Formula	Symmetry	Case	Functional	Result
Ba3BiO	Pm-3m	(100) face	r²SCAN+rVV10	surface energy per unit area 0.47 J m⁻²
Cu3Sc3Te8	R-3m	-	r2SCAN meta-GGA	magnetization M 0.00 μB per atom
CaSc2O4 (calcium scandium oxide)	Pnma	-	a fit to the RPA's screening (on r²SCAN's bands)	range-separation parameter μ 1.46 Å⁻¹
Zn3BeTe4	P-43m	-	r2SCAN meta-GGA	calculated density 5.50 g/cc; E_compound − E_competing phases 12 meV/atom; E_coh 2.69 eV per atom